First-principles data

## amorphous 1:1:2 indium-gallium-zinc oxide, In atom (bonded to 5 O; to 6 O without the defect; 2.78 Å from the defect) at an O vacancy holding two H (charge +2; as one H on metal and a hydroxyl; the missing O was bonded to 3 In and 1 Zn; nearest metals Zn at 1.9 Å, In at 2.0 Å, In at 2.3 Å, In at 2.9 Å and Zn at 3.7 Å)
LAK on r2SCAN geometries results
remark: such values missed their lab check, which had only other elements; a learned potential made the glass
quadrupole coupling C_Q of ¹¹⁵In: -126 MHz